Within GFN1-xTB (tight binding), NaCl-type aluminum arsenide is found to have a longitudinal speed of sound in a polycrystal of 5.136 km/s, a transverse speed of sound in a polycrystal of 2.518 km/s and an elastic Debye temperature of 330.5 K. In experiments on AlAs (F-43m), the longitudinal speed of sound is 5.7 km/s (approximate, derived from GaAs/AlAs superlattice line frequencies with elastic model, along growth axis, Raman folded acoustic phonons) and the Debye temperature is 416 K (single crystal).